DFT results

Crystal & Space group & System & Theory & Adsorption energy of whole N2 in RPBE [eV] \\
\hline
scandium nickel silicide ScNi$_2$Si$_2$ & I4/mmm & (103)-oriented surface & RPBE & -0.28 \\
CaRu$_6$SiP$_3$ & P$\bar{6}$m2 & (10$\bar{1}$1)-oriented surface & RPBE & -0.58 \\